formula  space group  system  method  remark  computed band gap [eV]  measured
wurtzite aluminum nitride  P63mc, No. 186  at the r²SCAN equilibrium geometry  DD-r2SCANH  -  6.7  band gap = 6.28 eV
silver iodate  Pca21, No. 29  structure relaxed with r2SCAN+rVV10  an optimally tuned hybrid with spin-orbit coupling  -  5.1  band gap = 3.4 eV (approximate value)
BiCuOSe  P4/nmm  -  HSE06+D3  -  1.3  band gap = 0.82 eV (ZrSiCuAs type)
strontium ferrite  P63/mmc, No. 194  -  HSEsol  -  2.5  smallest direct gap = 1.7 eV
orthorhombic sulfate of potash  -  -  hybrid DFT (HSE06)  -  7.1  -
Ba2B6O9(OH)4  P21, No. 4  -  r2SCAN+rVV10  -  6.1  -
2H-tin(IV) sulfide  P-3m1, No. 164  structure relaxed with r2SCAN+rVV10  CAM-B3LYP  -  4.9  band gap = 2.22 eV (single crystal, n-type, grown by chlorine vapor transport)
ErBiW2O9  Pnma, No. 62  at the r²SCAN equilibrium geometry  LC-ωPBE  4f levels left out  9.4  -